Calculated properties

tetragonal PtNiAl2 (I-4m2) by SevenNet-0 (machine-learned potential) (remark: without LO-TO splitting) => highest-frequency Γ mode without LO–TO splitting 305 cm⁻¹
TlCuTe (P4/nmm) by DFT-LDA (remark: doubtful: it relaxed to a cell whose proportions differ from the given one's by over 8%) => orientationally averaged effective hole mass (harmonic average) 0.449 m_e
tetragonal Sc2CoAg (P4/mmm), external pressure of 1.5 GPa by r²SCAN => volume 17.5 A^3/atom
trigonal TiMo3C2P2 (P3m1) by r2SCAN+SOC => volume 12.6 A^3/atom
trigonal La3GeS2 (P-3m1) by HSE => computed VBM–CBM gap 0.00 eV
orthorhombic lutetium monosilicide (LuSi) (Cmcm) by HISS (remark: without LO-TO splitting) => highest-frequency Γ mode without LO–TO splitting 378 cm⁻¹
tetragonal SrCuSbF (P4/nmm) by HSE => D(E) averaged from about 0.2 eV below to about 0.2 eV above EF 0.181 states/eV per atom
hexagonal KAuTe (P63/mmc) by rev-vdW-DF2 => formation energy -0.66 eV atom⁻¹